{"compound": "Sr2ZnO3", "space_group": "Immm", "method": "DFT (PBEsol)", "remark": "doubtful", "electron band mass [m_e]": 0.39}
{"compound": "BaLuAgSe3", "space_group": "Cmcm", "method": "DFT (PBEsol)", "electron band mass [m_e]": 0.61}
{"compound": "In3Ga2AlP6", "space_group": "C222", "method": "r2SCAN+D3(BJ)-ATM", "electron band mass [m_e]": 0.15}
{"compound": "NaGaIn2F6", "space_group": "R-3m", "method": "DFT (LDA)", "electron band mass [m_e]": 0.43}
{"compound": "KNaTeCl6", "space_group": "P312", "method": "DFT (PBEsol)", "remark": "doubtful", "electron band mass [m_e]": 1.70}
{"compound": "Be4Se3O", "space_group": "Amm2", "method": "r2SCAN+D3(BJ)", "electron band mass [m_e]": 0.41}
{"compound": "TiGeSi2O8", "space_group": "Immm", "method": "DFT (PBEsol)", "electron band mass [m_e]": 0.97}
{"compound": "LiZrRhSn", "space_group": "F-43m", "method": "MS2", "electron band mass [m_e]": 2.59}
{"compound": "MgCdSn2O6", "space_group": "Pm", "method": "DFT (r2SCAN)", "electron band mass [m_e]": 0.29}
{"compound": "YLuNbAsO8", "space_group": "I-4m2", "method": "LDA+U", "electron band mass [m_e]": 0.61}
{"compound": "PbTi2SnO6", "space_group": "R3m", "method": "DFT (PBEsol)", "electron band mass [m_e]": 1.25}
{"compound": "Cs2K2AgAuSb2", "space_group": "P-1", "method": "DFT (r2SCAN)", "electron band mass [m_e]": 0.36}
{"compound": "CaAl2S4", "space_group": "P-42m", "method": "DFT (r2SCAN)", "electron band mass [m_e]": 0.35}
{"compound": "Li2SiS3", "space_group": "Cc", "method": "HSEsol+SOC", "electron band mass [m_e]": 0.45}
{"compound": "BiInS3", "space_group": "R-3", "method": "DFT (PBEsol)", "electron band mass [m_e]": 0.26}
{"compound": "TiSn3S4Se4", "space_group": "P3m1", "method": "r2SCAN+D3(BJ)", "electron band mass [m_e]": 0.71}
{"compound": "KLiBe2P2", "space_group": "P-3m1", "method": "mBEEF", "electron band mass [m_e]": 0.60}
{"compound": "YSc3S6", "space_group": "Cm", "method": "r2SCAN+D3(BJ)", "remark": "doubtful", "electron band mass [m_e]": 0.66}
{"compound": "YSc2In2N5", "space_group": "R-3m", "method": "DFT (r2SCAN)", "electron band mass [m_e]": 0.62}
{"compound": "In2Al3As4P", "space_group": "R3m", "method": "TASK", "electron band mass [m_e]": 0.35}
{"compound": "HfGeSi2O8", "space_group": "Immm", "method": "DFT (PBEsol)", "electron band mass [m_e]": 0.36}
{"compound": "LiTiPtAl", "space_group": "F-43m", "method": "LMBJ", "electron band mass [m_e]": 0.67}
{"compound": "LuZn3InO6", "space_group": "R3m", "method": "r2SCAN+D3(BJ)-ATM", "electron band mass [m_e]": 0.23}
{"compound": "CsRb2KF4", "space_group": "Imm2", "method": "DFT (PBEsol)", "electron band mass [m_e]": 0.55}